First-principles data

[PBEsol] LaYPdCu (Amm2): D(E) averaged from about 0.2 eV below to about 0.2 eV above EF = 0.812 states/eV per atom, ⟨vF⟩ = 3.560 10⁵ m/s, G_VRH = 20.59 GPa, Young's modulus (Voigt–Reuss–Hill average) = 56.38 GPa, intraband plasma frequency ωp (isotropic average) = 3.796 eV, ρ0λ averaged over transport directions = 14.28 10⁻¹⁶ Ω m²
[PBEsol] Ba2RuInO6 (Fm-3m) (remark: not the ground state): lowest zone-centre optic mode frequency (negative when imaginary) = -44.17 cm^-1
[MACE-MPA-0 (machine-learned potential)] Mo2GaC MAX phase (P63/mmc), (0001) plane strained biaxially by +2% (remark: without LO-TO splitting): highest optical phonon frequency at Γ = 354 cm^-1
[HSE06] monoclinic Ga2Al4PNAs4 (Cm), shear strain of +1.5% between the [001] and [010] directions (remark: without LO-TO splitting): highest optical phonon frequency at Γ = 620 cm^-1